Calculated properties

S substituting for Si at the Σ11 (113)[1-10] symmetric tilt grain boundary in fluorite CoSi2, 1.07 solute atoms per nm²; RPBE (remark: not checked against measurements); minimum E_seg with respect to an equivalent bulk CoSi2 site (negative if bound) -0.36 eV